When the reaction O-H* + Ru(acac)2(CO)2 → O-Ru(acac)(CO)2* + Hacac (Ru(acac)2(CO)2 = bis(acetylacetonato)dicarbonylruthenium) on OH-terminated a-WO3 (4.1 OH/nm²) as a model for tungsten native oxide (simulation cell cross-section 1.46 nm²) is calculated with r2SCAN+rVV10 (remark: one patch of a glass that a learned potential made; the saddle covers only part of the step), the Bader charge on the reacting H atom in the transition state is 0.66 e and the Bader charge on the reacting Ru atom in the transition state is 1.39 e.

We ran r2SCAN+rVV10 on the reaction O-H* + HfI4 → O-HfI3* + HI (first ligand exchange) on hydroxylated alpha-Al2O3 (0001) surface with 15.3 bridging OH groups per square nanometre (periodic surface cell, 1.37 nm²) and found that its Bader charge on the reacting H atom in the transition state is 0.24 e, its Bader charge on the reacting Hf atom in the transition state is 2.40 e and its Bader charge on the reacting I atom in the transition state is -0.31 e.

We ran r2SCAN+rVV10 on the reaction O-H* + AlMe2(OiPr) → O-AlMe(OiPr)* + CH4 (first ligand exchange) on α-cristobalite SiO2(101) with single silanols (one OH per surface Si) at 4.9 per nm² (periodic surface cell, 1.63 nm²) and found that its Bader charge on the reacting H atom in the transition state is 0.55 e, its Bader charge on the reacting Al atom in the transition state is 2.48 e and its Bader charge on the reacting C atom in the transition state is -0.69 e.

When the reaction C6H11O* + H* → C6H12O at a full inhibitor layer of 3-hexyne (bound by hexyne + H* → C6H11*; 3.0 per nm²) on m-ZrO2(-111) hydroxylated with 4.5 bridging OH nm⁻² (simulation cell cross-section 1.33 nm²) is calculated with r2SCAN+rVV10, the Bader charge on the reacting H atom in the transition state is 0.62 e and the Bader charge on the reacting C atom in the transition state is -0.08 e.

We ran r2SCAN+rVV10 on the reaction N-H* + MoO2Cl2 → N-MoO2Cl* + HCl at a full inhibitor layer of CF3C2H4SH (bound by CF3C2H4SH + NH2* → C3H4SF3* + NH3; 3.4 per nm²), less one molecule per cell, on a-Si3N4 slab terminated by NH2 (4.3 nm⁻²) and NH (4.3 nm⁻²) (simulation cell cross-section 1.16 nm²) (remark: one patch of a glass that a learned potential made; the reference layer relaxed to a lower form; the slab has a lower form) and found that its Bader charge on the reacting H atom in the transition state is 0.43 e, its Bader charge on the reacting Mo atom in the transition state is 2.54 e and its Bader charge on the reacting Cl atom in the transition state is -0.61 e.

We ran r2SCAN+rVV10 on the reaction SiCl2(g) + H* → SiHCl2* (insertion in a surface bond) at a surface Si atom at a step's edge on H-covered (000-1) surface of the 4H polytype of SiC, with bilayer steps (periodic surface cell, 2.62 nm²) and found that its Bader charge on the reacting H atom in the transition state is -0.69 e.

We ran r2SCAN+rVV10 on the reaction O-H* + MoO2Cl2 → O-MoOCl2(OH)* at a full inhibitor layer of trimethoxy(propyl)silane (bound by Si(nPr)(OMe)3 + H* → SiC5H13O2* + CH4O; 1.6 per nm²) on amorphous Ta2O5 film surface with an areal OH density of 4.7/nm² (simulation cell cross-section 1.27 nm²) (remark: one patch of a glass that a learned potential made; the slab has a lower form) and found that its Bader charge on the reacting H atom in the transition state is 0.63 e and its Bader charge on the reacting Mo atom in the transition state is 2.60 e.

When the reaction OH* + CF3COOH → O2CCF3* + H2O (surface group's replacement) on monoclinic HfO2(-111) ALD starting surface with 2.3 terminal hydroxyls and 2.3 bridging hydroxyls (OH) per nm² (periodic surface cell, 1.31 nm²) is calculated with r2SCAN+rVV10 (remark: the saddle covers only a later part of the step; the saddle may be that of another motion), the Bader charge on the reacting H atom in the transition state is 0.67 e.

We ran r2SCAN+rVV10 on the reaction O-H* + MoO2Cl2 → O-MoO2Cl* + HCl at a full inhibitor layer of aniline (bound by aniline + OH* → C6H6N* + H2O; 2.7 per nm²) on amorphous TiO2 with 4.1 OH per nm² (1.46 nm² cell) (remark: one patch of a glass that a learned potential made) and found that its Bader charge on the reacting H atom in the transition state is 0.47 e, its Bader charge on the reacting Mo atom in the transition state is 2.57 e and its Bader charge on the reacting Cl atom in the transition state is -0.52 e.

We ran r2SCAN+rVV10 on the reaction N-H* + MoCl5 → N-MoCl4* + HCl at a full inhibitor layer of (dimethylamino)trimethylsilane (bound by SiMe3(NMe2) + H* → SiC3H9* + C2H7N; 2.5 per nm²) on amorphous Si2N2O substrate exposing 1.7 NH2, 3.4 OH and 3.4 NH sites per square nanometer (simulation cell cross-section 1.18 nm²) (remark: one patch of a glass that a learned potential made; the slab has a lower form) and found that its Bader charge on the reacting H atom in the transition state is 0.50 e, its Bader charge on the reacting Mo atom in the transition state is 2.17 e and its Bader charge on the reacting Cl atom in the transition state is -0.50 e.

When the reaction O-H* + SiMe3(NMe2) → O-SiMe3* + HNMe2 (first ligand exchange) on TiN(111), with a full layer of O in the places of the next N, and H on one O in three (periodic surface cell, 0.93 nm²) is calculated with r2SCAN+rVV10 (remark: the saddle covers only a later part of the step), the Bader charge on the reacting H atom in the transition state is 0.45 e, the Bader charge on the reacting Si atom in the transition state is 2.96 e and the Bader charge on the reacting N atom in the transition state is -1.22 e.

We ran r2SCAN+rVV10 on the reaction O-H* + Ru(EtCp)(NC4H4) → O-Ru(NC4H4)* + EtCpH (Ru(EtCp)(NC4H4) = (ethylcyclopentadienyl)(pyrrolyl)ruthenium) on Cu2O(100) with 5.6 bridging OH per nm² (a model of copper's native oxide) (1.43 nm² cell) and found that its Bader charge on the reacting H atom in the transition state is 0.36 e and its Bader charge on the reacting Ru atom in the transition state is 0.84 e.